Computed values

[HSE06 (partly with r2SCAN force constants) + T-matrix and Boltzmann transport] B4 ZnO, Si incorporated on the Zn sublattice (SiZn), net charge +2 per defect, number density 1 x 10^20/cm^3, scattering by free charge carriers excluded (remark: the same calculation in r2SCAN missed its lab check on dopants that give free carriers; the defect's scattering is probably a little low): mean phonon relaxation rate due to defect scattering at 1.5 THz = 1.4 ns⁻¹, mean phonon relaxation rate due to defect scattering at 2 THz = 5.0 ns⁻¹, mean phonon relaxation rate due to defect scattering at 3 THz = 73 ns⁻¹, mean phonon relaxation rate due to defect scattering at 4 THz = 93 ns⁻¹
[ωB97M-V//ωB97X-D3(BJ)] unimolecular decomposition of HfHF(g) to HfF(g) and H(g) (remark: not checked against measurements; spin-contaminated): bond dissociation energy at 0 K = 2.64 eV